Simulation summary

Q: What does PBEsol give for Cu₂Ag₂EuNaGe₄ in C222?
A: The ΔEf is -0.22 eV per atom.

Q: What does HSE06 give for Ag₂Sb₂SeS₅ in Cm (at 6 GPa)?
A: The average DOS within approximately ±0.2 eV of the Fermi level is 0.369 states/eV per atom.

Task: estimate the HSE06 result for Ca2Pd2TeSeO12 in C2.
Answer: ΔEf -1.26 eV per atom

Q: What does SevenNet-l3i5 (machine-learned potential) give for YZrTaO6 in P-31c (remark: without LO-TO splitting)?
A: The highest-frequency Γ mode without LO–TO splitting is 711 cm^-1.

Task: estimate the LDA result for RbAsF4 in C2.
Answer: theoretical band gap 4.65 eV

Task: estimate the vdW-DF2 result for calcium metavanadate in C2/m (-2.4% biaxial strain in the (001) plane).
Answer: theoretical band gap 2.81 eV

Q: What does LDA give for PtCo₃Fe₃Mn in P4mm (-1% biaxial strain in the (001) plane) (remark: not the ground state; doubtful)?
A: The energy difference ΔE with respect to the unstrained lattice is 2.853 meV atom⁻¹ and the mean in-plane stress σ∥ (positive = tensile) is -4.550 GPa.

Q: What does BEEF-vdW give for Cu₂Au₃ in P3̄m1 (+1.2% uniaxial strain along [11-20])?
A: The V/N is 17.6 Å³/atom.

Q: What does SCAN+rVV10 give for AlIn₅P₃Sb₃ in P3m1?
A: The ΔEf is -0.20 eV per atom.

Task: estimate the PBE+U result for beryllium ferrite in Pnma.
Answer: cell parameter a 9.998 Å, unit-cell parameter b 5.835 Å and unit cell dimension c 4.652 Å

Task: estimate the rev-vdW-DF2 result for niobium in Pm3̄n.
Answer: theoretical band gap 0.00 eV
When Nb (phase not stated) is measured, the band gap is 0 eV (a metal, no gap).

Task: estimate the LDA result for Y2ScGaN4 in C2/m (on the lattice of Y2ScInN4).
Answer: theoretical minimum direct energy gap 1.296 eV

Task: estimate the PBEsol result for InCo₆Sb in P4/mmm.
Answer: magnetic moment 0.79 Bohr magnetons per atom

Task: estimate the SevenNet-0+D3(BJ) (machine-learned potential) result for BiSeCl in P21/m (remark: doubtful: it relaxed to a cell whose proportions differ from the given one's by over 8%).
Answer: V/N 29.0 Å³/atom

Q: What does r2SCAN+rVV10 give for Ir7Ni2 in P-31m (on the lattice of Co7Ni2)?
A: The average DOS within approximately ±0.2 eV of the Fermi level is 0.777 states/eV per atom.

Task: estimate the N12 result for BiSn₄Au₂Ni₆Sb in P1 (remark: doubtful: it includes the strain energy of another functional's geometry).
Answer: ΔEf -0.25 eV per atom

Task: estimate the v2-sregTM result for NbCr₂TiO₈ in C222 (at 3 GPa).
Answer: magnetic moment 0.42 Bohr magnetons per atom

Task: estimate the PBEsol result for tin dioxide in Fd3̄m (remark: doubtful).
Answer: mh* (harmonic average over directions) 3.389 mₑ

Task: estimate the BEEF-vdW result for PtNbS₂TeSe in P1.
Answer: theoretical band gap 0.00 eV

Task: estimate the r²SCAN result for Zr2Rh2GaAl in P-6m2.
Answer: V/N 16.5 Å³/atom

Q: What does r²SCAN give for Sn₂In₆Ag₂AuCu₅ in Fmm2 (+1.2% biaxial strain in the (010) plane)?
A: The cell parameter a is 7.306 Å, the unit-cell parameter b is 8.341 Å, the unit cell dimension c is 20.28 Å, the volumetric mass density is 8.905 g/cc, the ⟨dNN⟩ is 2.677 Å and the minimum distance from Ag to its nearest neighbors is 2.673 Å.

Task: estimate the r²SCAN result for CdAgNaSeS in P3m1 (+3% uniaxial strain along [1-100]) (remark: doubtful).
Answer: maximum distance from Ag to its first-shell neighbors 3.193 Å

Q: What does r2SCAN+D3(BJ) give for Y₂MgTe₄ in R3̄m?
A: The V/N is 32.0 Å³/atom.

Task: estimate the PET-OMat-S (machine-learned potential) result for Al₄Co₃Ir in P4/mmm.
Answer: G_Hill 107.1 GPa, Hill Young's modulus EH 269.6 GPa, C11 285.7 GPa, C12 142.7 GPa, C13 128.9 GPa and C33 303.1 GPa